Calculated properties

tetragonal intermetallic Fe₆CoPt (P4/mmm), under biaxial strain of +1% in the (001) plane, other dimensions fixed; PBE; total magnetic moment per atom: 2.28 μB per atom
monoclinic intermetallic FeCd₁₃ (C2/m); r2SCAN; total magnetic moment per atom: 0.14 μB per atom